crystal; case; theory; remark; Eq − ½(E_(q−1) + E_(q+1)) (> 0: charge state q never stable) [eV]
amorphous InGaZnO4 with a low mass density of 5.53 g cm⁻³; "O vacancy (charge +1; the missing O was bonded to 2 In and 2 Ga; nearest metals Ga at 1.9 Å, In at 2.1 Å, Ga at 2.5 Å, In at 2.6 Å and Ga at 3.4 Å)"; HSE06; "not checked against measurements; a learned potential made the glass"; 0.24